Simulation summary

* wurtzite GaN [P63mc], Mn on Ga's site next to interstitial H, charge 0, spin 5/2, about C3v symmetry, nucleus: Ga with 4 N at 1.93 to 2.00 Å, 2.73 Å from the atom with the most spin, mean of 3 alike: r2SCAN on HSE06 geometries ⁶⁹Ga quadrupole coupling constant 11.4 MHz, net spin within the atom's Voronoi cell 0.006 electrons
* β-Ga2O3 [C2/m], Mg on Ga's site next to S on O's site, charge 0, spin 1/2, on the O site with 3 Ga at a mean 1.91 Å and the Ga site with 6 O at a mean 2.00 Å, about C1 symmetry, nucleus: Ga with 6 O at 1.92 to 2.07 Å, 3.19 Å from the atom with the most spin: DD-PBE0 on HSE06 geometries (remark: this charge is never the stable one) ⁶⁹Ga quadrupole coupling constant 10.0 MHz, net spin within the atom's Voronoi cell -0.003 electrons
* rutile SnO2 [#136], gallium–gallium defect pair (Ga_Sn–Ga_Sn), charge -1, spin 1/2, about Cs symmetry, nucleus: Ga with 6 O at 1.94 to 2.17 Å, part of the defect, 2.17 Å from the atom with the most spin: r2SCAN on HSE06 geometries ⁶⁹Ga quadrupole coupling constant 10.9 MHz, net spin within the atom's Voronoi cell -0.007 electrons
* wurtzite AlN [P63mc], Ga on Al's site next to interstitial H, charge 0, spin 1/2, about Cs symmetry, nucleus: Ga with 4 N at 1.94 to 1.95 Å, part of the defect, 2.46 Å from the atom with the most spin: HSE06 (remark: this charge is never the stable one; the sign means little, as η is near 1) ⁶⁹Ga quadrupole coupling constant -3.19 MHz, quadrupolar asymmetry parameter ηQ 0.90
* alpha-Al2O3 [#167], gallium–fluorine defect pair (Ga_Al–F_O), charge 0, spin 1/2, about C1 symmetry, nucleus: Ga with 5 O at 1.93 to 2.25 Å, part of the defect and with the most spin: DD-PBE0 on HSE06 geometries (remark: this charge is never the stable one) ⁶⁹Ga quadrupole coupling constant 17.5 MHz, net spin within the atom's Voronoi cell 0.484 electrons
* periclase (MgO), sodium–gallium defect pair (Na_Mg–Ga_Mg), charge -1, spin 1/2, about C2v symmetry, nucleus: Ga with 6 O at 2.08 to 2.29 Å, part of the defect and with the most spin: r2SCAN on HSE06 geometries (remark: this charge is never the stable one; the sign means little, as η is near 1) ⁶⁹Ga quadrupole coupling constant 4.51 MHz